Simulation summary

With HSE03, we obtain for As1 Be1 Mg1 P3 Si2 [#1] an energy of mixing from MgBeSi2As4 and MgBeSi2P4 in the I-4 structure of 3.389 meV/atom.